First-principles data

Q: What does r2SCAN+rVV10 give for BaAg2Bi2 (P4/nmm)?
A: The σ_abs/V for a small spherical nanoparticle in water at λ = 400–700 nm is 14 μm²/μm³ and the σ_abs/V for a small spherical nanoparticle in water at λ = 700–1350 nm is 8.7 μm²/μm³.

Q: What does HSE06 give for CuAuSe₃S (No. 11)?
A: The calculated VBM–CBM gap is 0.60 eV.

Q: What does r2SCAN give for Ca2Pd6ZnB (R-3m)?
A: The unscreened Drude plasma frequency ħω_p is 3.61 eV, the minimum unscreened plasma energy over polarizations is 3.40 eV, the localized surface plasmon resonance quality factor −ε1/ε2 at 633 nm is 0.11, the solar absorptance at zero transmittance is 43 %, the light transmittance τv of a 10 nm layer is 23 % and the hyperbolic bandwidth is 0.00 eV.

Task: estimate the r2SCAN result for Mg₂Ir₂Ga₃ (No. 12).
Answer: shear modulus G 47.1 GPa, Young modulus 123 GPa, transverse contraction ratio 0.30, calculated density 9.03 g/cc, B 98.2 GPa and universal anisotropy 1.4

Task: estimate the r2SCAN result for Ag₇In₂Sn₂ (No. 12).
Answer: CIE L* 89, CIELAB a* 1, b* (CIELAB color) 0.00 and C* 1

Q: What does r2SCAN give for Sc₃MgC (No. 194)?
A: The unscreened plasma frequency is 1.98 eV, the rms Fermi velocity ⟨v_F²⟩^(1/2) is 2.85 ×10⁵ m/s, the product of electrical resistivity ρ and carrier mean free path λ is 38.1 ×10⁻¹⁶ Ω m², the minimum plasma energy ħω_p is 1.57 eV, the maximum plasma frequency is 2.60 eV and the ρλ along the most favorable axis is 21.9 ×10⁻¹⁶ Ω m².

Task: estimate the r2SCAN shifted to the HSE06 gap result for YCu₃Se₃ (No. 148).
Answer: ordinary index no at 589 nm (E ⊥ c) 3.39 and n (E ∥ c, λ = 589 nm) 3.69

Task: estimate the r2SCAN result for SrCa₂Mg₂Ga₂ (No. 166).
Answer: unscreened plasma frequency 2.17 eV, rms Fermi velocity ⟨v_F²⟩^(1/2) 4.06 ×10⁵ m/s, product of electrical resistivity ρ and carrier mean free path λ 46.0 ×10⁻¹⁶ Ω m², minimum plasma energy ħω_p 2.06 eV, maximum plasma frequency 2.23 eV and ρλ along the most favorable axis 43.4 ×10⁻¹⁶ Ω m²

Task: estimate the r2SCAN result for CoFeS₄ (No. 14).
Answer: C44 97.4 GPa, C55 89.3 GPa, C66 82.1 GPa, C15 -11.8 GPa, C25 -12.0 GPa and C35 20.3 GPa

Q: What does r2SCAN give for NbNi₆Cu (No. 187)?
A: The average volume per atom is 11.4 Å^3/atom.

Task: estimate the r2SCAN result for Ti₃NbC (No. 12).
Answer: principal EFG component Vzz at the Nb site -10.8 ×10²¹ V/m², Nb quadrupolar asymmetry parameter ηQ 0.09, Nb quadrupolar coupling constant CQ (absolute value) 83.9 MHz, max. NQR freq. (Nb) 14.0 MHz, principal EFG component Vzz at the C site 0.85 ×10²¹ V/m² and C quadrupolar asymmetry parameter ηQ 0.47

Task: estimate the r2SCAN shifted to the HSE06 gap result for wurtz-kesterite Li₂CoSnS₄.
Answer: long-wavelength limit of the optical refractive index n∞ 2.16, electronic contribution to the dielectric constant 4.66, refractive index at 589 nm 2.25, Δn(λ → ∞) 0.029, birefringence at a wavelength of 589 nm 0.039 and Abbe number 15

Q: What does r2SCAN give for TaPt₉Ga₂ (No. 123)?
A: The optical dielectric constant (real part, 633 nm) is 17 and the imaginary part of the relative permittivity at 633 nm is 35.

Q: What does r2SCAN give for La₂Pd₄CuZn₃ (No. 115)?
A: The Im ε_inter at ħω = 3 eV is 11 and the Im ε_inter at ħω = 5 eV is 4.6.

Q: What does r2SCAN+rVV10 give for GdBr₂Cl (No. 12)?
A: The largest spin magnetic moment in an atom-centered sphere is 6.95 Bohr magnetons.

Task: estimate the r2SCAN result for Er₂(CO₃)₃ (No. 199) (remark: 4f levels left out).
Answer: convex hull distance ΔE_hull 0.0 meV atom⁻¹ and calculated density 4.64 g/cc

Q: What does r2SCAN give for Mg₂PdAg (No. 225)?
A: The mean atoms-in-molecules (AIM) basin volume for Mg is 5.9 Å3, the mean atoms-in-molecules (AIM) basin volume for Pd is 28.9 Å3 and the mean atoms-in-molecules (AIM) basin volume for Ag is 26.6 Å3.

Task: estimate the r2SCAN result for Zr₅ZnAl₃ (No. 193).
Answer: B0 108 GPa

Task: estimate the r2SCAN result for GaV₂S₄ (No. 44).
Answer: mean V spin magnetic moment including the spin polarization it induces 0.65 Bohr magnetons

Task: estimate the r2SCAN+rVV10 result for RbLiSrCl₄ (No. 11).
Answer: nearest-neighbour Li–Cl distance 2.27 Å, nearest-neighbour Sr–Cl distance 2.90 Å and nearest-neighbour Rb–Cl distance 3.19 Å

Q: What does r2SCAN give for SrMg₂Au₂In (No. 164)?
A: The principal EFG component Vzz at the Sr site is -1.45 ×10²¹ V/m², the Sr quadrupolar asymmetry parameter ηQ is 0.00, the Sr quadrupolar coupling constant CQ (absolute value) is 10.7 MHz, the max. NQR freq. (Sr) is 1.78 MHz, the principal EFG component Vzz at the Mg site is 1.55 ×10²¹ V/m² and the Mg quadrupolar asymmetry parameter ηQ is 0.00.

Q: What does r2SCAN give for Mg₃AgAu (No. 12)?
A: The σ_abs/V for a small spherical nanoparticle in water at λ = 400–700 nm is 11 μm²/μm³ and the σ_abs/V for a small spherical nanoparticle in water at λ = 700–1350 nm is 2.6 μm²/μm³.

Q: What does r2SCAN+rVV10 shifted to the HSE06 gap give for NH₄HF₂ (No. 53)?
A: The a-axis refractive index at 589 nm is 1.40, the refractive index n along [010] at λ = 589 nm is 1.38 and the n (E ∥ c, λ = 589 nm) is 1.40.
As measured, it has a refractive index of 1.39 (solid, at 589 nm, anisotropic crystal) and a refractive index of 1.39 (solid, at 589 nm).

Q: What does r2SCAN give for BiScV2O8 (P-3m1)?
A: The shear modulus G is 30.9 GPa, the Young modulus is 84.4 GPa, the transverse contraction ratio is 0.37, the calculated density is 4.55 g/cc, the B is 106 GPa and the universal anisotropy is 0.77.